Calculated properties

According to r2SCANh, Pb2ZnTeO6 in R-3, No. 148 has a ΔHf of -1.29 eV atom⁻¹.